{"compound": "spinel LiCrGeO4", "space_group": "Imma", "method": "r²SCAN+U", "mh* (∥ b) [m0]": 1.9, "a-axis hole effective mass [m0]": 3.9}